{"formula": "regular Si-Si bond with added H and F near the interface of nitrided SiO2 on Si(001)", "case": "1.2 Å into the Si from interface 1", "xc": "r²SCAN", "remark": "one site in one model; not checked against measurements", "passivation reaction energy (negative if exothermic) exchanging atoms with H2 molecules and F2 molecules at a Fermi level at mid-gap of Si [eV]": -3.96, "passivation reaction energy (negative if exothermic) from HF (Fermi level at mid-gap of Si) [eV]": -1.14}
{"formula": "an O vacancy with added H and F near the interface of amorphous SiO2 on amorphous InGaZnO4", "case": "2.2 Å into the amorphous InGaZnO4 from interface 1", "xc": "HISS", "remark": "one site in one model; a lower structure may be missing; not checked against measurements", "ΔE_pass vs. gas-phase H2 and F2 molecules, negative if exothermic, EF at the mid-gap of a-InGaZnO4 [eV]": -5.20, "HF-based passivation reaction energy (negative if exothermic), Fermi energy at mid-gap of amorphous InGaZnO4 [eV]": -2.16}